compound & space group & case & functional & result & experiment \\
\hline
Sc-Cr-Ir compound Sc$_{2}$CrIr$_{9}$ & P4/mmm, no. 123 & - & DFT (r2SCAN) & density 17.62 g/cm³; mean distance to the nearest neighbour 2.707 Å; lattice constant a 3.881 Å; lattice constant c 11.71 Å; mean distance from the Ir site to its 12 nearest neighbours 2.750 Å & - \\
Ca-La-Mg-Cu compound CaLaMg$_{4}$Cu$_{4}$ & P$\bar{1}$, no. 2 & - & DFT (PBEsol) & density 4.200 g/cm³; mean distance to the nearest neighbour 2.657 Å; lattice constant a 5.509 Å; lattice constant b 6.594 Å; lattice constant c 6.600 Å; mean distance from the La site to its 6 nearest neighbours 3.015 Å & - \\
CO$_{2}$-I & - & - & HSE06+D3 & density 1.593 g/cm³; mean distance to the nearest neighbour 1.162 Å; lattice constant a 5.683 Å; shortest distance from C to another atom 1.162 Å & density 1.56 g/cm³ (solid, solid), a = 5.6 Å (dry ice, cubic, single crystal) \\
MgGaAlSe3Te & P1 & - & hybrid DFT (HSE06) & density 4.215 g/cm³; mean distance to the nearest neighbour 2.461 Å; lattice constant a 5.837 Å; lattice constant b 5.940 Å; lattice constant c 6.810 Å; mean distance from the Mg site to its 4 nearest neighbours 2.639 Å & - \\
HgCd2S2Se & R3m & - & hybrid DFT (HSE06) & density 5.858 g/cm³; mean distance to the nearest neighbour 2.577 Å; lattice constant a 4.237 Å; lattice constant c 31.10 Å; mean distance from the Cd site to its 4 nearest neighbours 2.581 Å & - \\
SiO2 & P6322 & -1.6% uniaxial strain along [11-20] & hybrid DFT (HSE06) & density 2.115 g/cm³; mean distance to the nearest neighbour 1.604 Å; shortest distance from O to its first shell of neighbours 1.601 Å; longest distance from O to its first shell of neighbours 1.609 Å & unstrained SiO2 (amorphous, fused quartz glass): density 2.2 g/cm³ (293 K) \\
MgHg$_{2}$Te$_{3}$ (magnesium mercury telluride) & P$\bar{3}$m1, no. 164 & - & DFT (r2SCAN) & density 8.001 g/cm³; mean distance to the nearest neighbour 3.006 Å; lattice constant a 4.293 Å; lattice constant c 10.51 Å; mean distance from the Te site to its 6 nearest neighbours 3.036 Å & - \\
Hf2PtNiSi2 & R3m & - & DFT (r2SCAN) & density 10.72 g/cm³; mean distance to the nearest neighbour 2.511 Å; lattice constant a 4.180 Å; lattice constant c 20.48 Å; mean distance from the Hf site to its first shell of neighbours 2.714 Å & - \\